Simulation summary

* rhombohedral nickel(II) telluride (NiTe) (R3m), (41-50) facet, nonmagnetic calculation: DFT-r2SCAN surface energy 0.5 J m⁻²
* RbPrZnS3 (Cmcm), (011) surface: r²SCAN+rVV10 surface energy 0.6 J m⁻²
* cubic NiBa2TeO6 (Fm-3m), (110) facet: r²SCAN+U surface energy 1.1 J m⁻²
* tetragonal AlCd2AgS4 (I-42m), (101) facet: DFT-r2SCAN surface energy 0.5 J m⁻²
* SiC (Pbca), (100) surface: DFT-r2SCAN surface energy 2.6 J m⁻²; vs measured: SiC (hexagonal, P63mc): mean surface energy = 3 J/m²
* Nb7Bi (Pm-3), (100) surface: DFT-r2SCAN surface energy 2.0 J m⁻²
* trigonal Al2Co4O9 (P-3c1), (01-12) facet, nonmagnetic calculation: DFT-r2SCAN surface energy 1.9 J m⁻²
* tetragonal BeTaB (I-4m2), (110) facet: DFT-r2SCAN surface energy 3.7 J m⁻²
* orthorhombic germanium monosulfide (Pnma), (001) facet: DFT-r2SCAN surface energy 0.2 J m⁻²
* NaLa2BiSeS (P-3m1), (01-13) surface: r²SCAN+rVV10 surface energy 0.6 J m⁻²
* trigonal rubidium bismuth molybdate (RbBiMo2O8) (P-3m1), (10-11) facet: DFT-r2SCAN surface energy 0.3 J m⁻²
* monoclinic Sn2Tl2S5 (C2/c), (11-1) facet: r²SCAN+rVV10 surface energy 0.3 J m⁻²
* monoclinic Ge3P5 (C2/m), (001) facet: DFT-r2SCAN surface energy 0.0 J m⁻²
* rhombohedral CsGeH3 (R3m), (10-10) facet: r²SCAN+rVV10 surface energy 0.2 J m⁻²
* tetragonal GaInN2 (I-42d), (001) facet: DFT-r2SCAN (remark: may be polar) surface energy 2.3 J m⁻²
* marcasite-type iron diselenide, (120) facet, nonmagnetic calculation: DFT-r2SCAN surface energy 1.0 J m⁻²